| compound | functional | Ti–I interatomic distance for the bond that reacts in the first reactant [angstrom] | Ti–I Mayer bond order in the first reactant (reacting bond) | q<sub>Hirshfeld</sub>(Ti) in the first reactant [e] | R_H–N (reacting bond in reactant 2) [angstrom] | BO_Mayer(H–N) of the reacting bond in reactant 2 |
|---|---|---|---|---|---|---|
| Ti(NH<sub>2</sub>)<sub>2</sub>I<sub>2</sub> + NH<sub>3</sub> → Ti(NH<sub>2</sub>)<sub>3</sub>I + HI (gas-phase protonolysis) | ωB97X-D3(BJ) | 2.55 | 1.11 | 0.40 | 1.01 | 1.00 |